Calculated properties

Ti5S4 in I4/m, #87 was studied in r²SCAN, where its density equals 4.12 g/cm³, its energy above competing phases equals 84 meV/atom, its cohesive energy equals 5.34 eV/atom and its states at Fermi level equals 0.82 per eV per atom. Zr3Te2S4 in P3m1, #156 was studied in r2SCAN+rVV10, where its density equals 4.76 g/cm³, its energy above competing phases equals 14 meV/atom, its cohesive energy equals 5.45 eV/atom and its states at Fermi level equals 0.12 per eV per atom. NdCI in C2/m, #12 was studied in vdW-DF-cx, where its density equals 5.95 g/cm³, its energy above competing phases equals 8 meV/atom and its states at Fermi level equals 0.24 per eV per atom. Hf3AlC in Cmcm, #63 was studied in r²SCAN, where its density equals 11.03 g/cm³, its energy above competing phases equals -10 meV/atom, its cohesive energy equals 6.74 eV/atom and its states at Fermi level equals 0.48 per eV per atom. Ti6Co7Al16 in Fm-3m was studied in r²SCAN, where its density equals 4.71 g/cm³, its energy above competing phases equals 23 meV/atom, its cohesive energy equals 4.58 eV/atom and its states at Fermi level equals 0.62 per eV per atom. beta-SnS in Cmcm was studied in r2SCAN+rVV10, where its density equals 5.25 g/cm³, its energy above competing phases equals 23 meV/atom and its cohesive energy equals 3.77 eV/atom. Experiment gives SnS (Pnma) a cohesive energy of 682 kJ/mol, or 3.53 eV per atom (heats of formation). Experiment gives SnS (orthorhombic, Pnma) a density of 5.08 g/cm³. Within r²SCAN, Ba3Si4P6 in P2_1/m, #11 is found to have a density of 3.72 g/cm³, an energy above competing phases of -2 meV/atom and a cohesive energy of 4.29 eV/atom. Within r²SCAN, TlSr2SbO6 in R-3, #148 is found to have a density of 7.07 g/cm³, an energy above competing phases of 14 meV/atom and a cohesive energy of 4.64 eV/atom.